First-principles data

r²SCAN+rVV10 gives Ca2MgI6 [P-31m] a m_n* parallel to the (001) plane of 0.51 m_0 and an electron effective mass along [001] of 3.6 m_0.